Simulation summary

Calculations on the band of the antisymmetric deformation of GeH3 bonded to Ge (2 modes per cell) at the reacting site after the step GeH4(g) → GeH3* + H* (at the two atoms of one dimer (bare Si and bare Ge)) on Si (001) (2×1 phase, H-capped elsewhere) (in-plane cell area of 2.4 nm²) with PBEsol (remark: the product may have lower forms) yield an intensity-weighted mean harmonic frequency of 842 cm^-1.

With RPBE, we obtain for the AsH3/NiAl(110) adsorption system with a bare substrate (coverage 1.08 × 10¹⁴ cm⁻², molecular state) (remark: the same calculation in r2SCAN+rVV10 missed its lab check; at best metastable, as a reacted form is lower in r2SCAN+rVV10) an adsorbate binding energy Eb (more negative = stronger binding) of -0.18 eV.

Calculations on a C atom (bonded to 2 H, O and C) of intact adsorbed EtOH on surface of dried amorphous SiO2, with exposed Si atoms under strain and 1.4 free OH per square nanometre (surface concentration Γ = 0.69 nm⁻²) with PBEsol ΔSCF on r²SCAN+rVV10 geometries (remark: not checked against measurements; one small patch, and a learned potential made the glass; the surface is metastable, as it has a lower form) yield a core-level C 1s binding-energy shift (relative to C bonded to 2 H, O and C in gaseous EtOH) of 1.14 eV.

With scalar-relativistic MP2, we obtain for a pair of neutral Y and Te atoms in vacuum (lowest-lying state found, central collision (b = 0), energy in the centre-of-mass frame) (remark: not checked against measurements; less sure, as one determinant describes the pair poorly) a turning-point distance for a collision energy of 30 eV of 1.563 Å.